DFT results

vacant N site near the interface of Si$_{3}$N$_{4}$ on both polar faces of GaN, 3.9 Å deep in GaN from interface 1, the Ga-polar (0001) face of GaN in contact with Si$_{3}$N$_{4}$, 4-fold Ga coordinated | DFT (r2SCAN) (remark: one site in one model; shallow levels aren't counted) | equilibrium trap charge state with the Fermi level at E$_{v}$ of GaN 1 e | favored charge state under n-type-limit conditions, E$_{F}$ = E$_{C}$ of GaN 0.00 e
β-Si3N4 (space group P63/m), interstitial O, charge -1, spin 1/2, about Cs symmetry, nucleus: Si with 4 N at 1.72 to 1.74 Å, 2.82 Å from the atom with the most spin, mean of 2 alike | hybrid DFT (HSE06) (remark: this charge is never the stable one) | Voronoi spin population of the atom -0.001 electrons | p-orbital spin population in the atom's PAW sphere -0.001 electrons
intermediate formed when In(CH$_{3}$)$_{3}$ undergoes gas-phase ligand exchange with BH$_{3}$ to yield InH(CH$_{3}$)$_{2}$ and BH$_{2}$CH$_{3}$, 2S+1 = 1, both reactant-side and product-side bonds present | ωB97X-D3(BJ) | distance between the B and C atoms that become bonded in the reaction 1.67 angstrom | Mayer bond order (MBO) of the B–C bond created during the reaction 0.95
gas-phase reaction GaH2F → GaHF + H | CCSD(T)//PBE0-D3(BJ) (remark: not checked against measurements) | bond dissociation enthalpy (BDE) at 298 K 335.6 kJ mol⁻¹
Ru(0001), with a quarter layer of O in hcp hollows (2×2), surface Ru atom (bonded to 9 Ru, and to C of the adsorbate; 1.1 Å below the adsorbate-free surface's top heavy atom) beside reacted Cr(CO)6 (split into C5CrO5 (on Ru) and CO (on Ru)), coverage 0.99 per nm² | r²SCAN on r²SCAN+rVV10 geometries (remark: other products may be lower) | Ru Bader charge (ground state) 0.10 e | Bader charge on core-ionised Ru, counting the hole's positive charge -0.21 e
low-density amorphous InGaZnO$_{4}$ (5.53 g/cm³), O atom (bonded to 3 In and 1 Zn; 3.91 Å from the defect) at an O vacancy (charge +2; the missing O was bonded to 2 In and 1 Ga; nearest metals In at 2.1 Å, In at 2.5 Å, Ga at 2.6 Å, Ga at 3.2 Å and Zn at 3.6 Å) | DFT (r2SCAN) (remark: not checked against measurements; a learned potential made the glass; includes a lasting rearrangement of the glass; without the cell's charged background, about 0.2 eV higher per unit of positive charge; with the core hole its sign may differ) | initial-state oxygen 1s core-electron binding energy minus its mean value in the film without defects -0.12 eV | initial-state contribution to the O 1s binding energy shift, referenced to the same atom with no defect present 0.04 eV
hexagonal Os (space group P6$_{3}$/mmc, No. 194), DFT-r2SCAN optimised crystal structure | r²SCAN with spin–orbit coupling + Boltzmann transport with a constant relaxation time (remark: the same calculation in r2SCAN missed its lab check on Hall coefficients for a constant mean free path; the mean Hall coefficient's sign depends on the scattering that is assumed) | ordinary low-field Hall coefficient R$_{H}$ for B ∥ a at 295 K (negative for electrons) 0.108 ×10⁻¹⁰ m³/C | ordinary part of the weak-field Hall coefficient at 295 K for H//c (R$_{H}$ < 0 if electron-like) -0.414 ×10⁻¹⁰ m³/C | direction-averaged ordinary low-field Hall coefficient R$_{H}$ at 295 K (negative for electrons) -0.066 ×10⁻¹⁰ m³/C
α-Al$_{2}$O$_{3}$ (space group R$\bar{3}$c, No. 167), C$_{\mathrm{Al}}$-V$_{\mathrm{Al}}$ associate, charge +1, spin 3/2, about C1 symmetry, nucleus: O with 4 Al at 1.85 to 2.07 Å, 2.44 Å from the atom with the most spin | hybrid DFT (HSE06) (remark: a state with opposed spins is lower; the ground state is unsure) | isotropic part of the ¹⁷O hyperfine tensor -7.28 MHz | ¹⁷O anisotropic HFCC A$_{aniso}$ (A∥ = A$_{iso}$ + 2A_aniso) -7.99 MHz | Voronoi spin population of the atom 0.138 electrons | atomic s spin population ρ$_{s}$ (PAW sphere) 0.004 electrons | p-orbital spin population in the atom's PAW sphere 0.123 electrons
Si-I, Re$_{\mathrm{i}}$, charge +1, atom: Si with 4 Si at 2.34 to 2.40 Å and 1 Re at 2.43 Å, 2.4 Å from the defect | r²SCAN ΔSCF (remark: such values missed their lab check; one k-point can split like atoms by about 0.3 eV; the frozen core may make Si's shifts 10 to 20% too large) | E$_{B}$(Si 2p) − E$_{B}$(Si 2p, perfect crystal) 0.70 eV | initial-state contribution to the Si 2p core-level shift relative to the perfect crystal 0.86 eV | ΔE$_{B}$(Si 2p) due to final-state effects (vs. the pristine host) -0.16 eV
NH2NH adsorbed on Mo(110) precovered with 2.7 CH2CHCH2 per nm², 1.12 nm² cell | rev-vdW-DF2 | shortest interfacial N–Mo bond, adsorbate N to surface Mo 2.15 angstrom | nitrogen–hydrogen bond length in the adsorbate 1.03 angstrom | r(N–N) within the adsorbate 1.46 angstrom
AlN (wurtzite), Li content 16.7% and Ta content 16.7% of cation sites, cell and ions relaxed to zero stress, one Al$_{32}$Li$_{8}$Ta$_{8}$N$_{48}$ SQS cell, single ferroelectric domain | DFT (LDA) (remark: not checked against measurements) | stiffness tensor element c$_{11}$ 282 GPa | stiffness tensor element c$_{12}$ 145 GPa | stiffness tensor element c$_{13}$ 134 GPa | stiffness tensor element c$_{33}$ 121 GPa | stiffness tensor element c$_{44}$ 108 GPa
amorphous In-Ga oxide (In:Ga = 1:1), O atom (neighbours In at 2.11 Å (which has 5 O), In at 2.21 Å (5 O), In at 2.21 Å (6 O), In at 2.34 Å (7 O); 2.97 Å from the defect) at an O vacancy holding two H (charge +1; as H2; the missing O was bonded to 1 In and 2 Ga; nearest metals Ga at 1.8 Å, In at 2.1 Å, Ga at 3.0 Å, Ga at 3.0 Å and Ga at 3.2 Å) | HSE06 on r²SCAN geometries (remark: a learned potential made the glass; it may ionize in a larger cell; this form is never the stable one in HSE06) | s contribution to the local spin moment in the PAW sphere 0.010 electrons | p-orbital spin population in the atom's PAW sphere 0.067 electrons